Computed values

Formula & Symmetry & Theory & Alloy formation enthalpy from the P42/mmc parent compounds PtS and PtSe [meV atom⁻¹] \\
\hline
tetragonal Pt$_4$SeS$_3$ & I$\bar{4}$2m & HSE06 hybrid DFT & 16.59 \\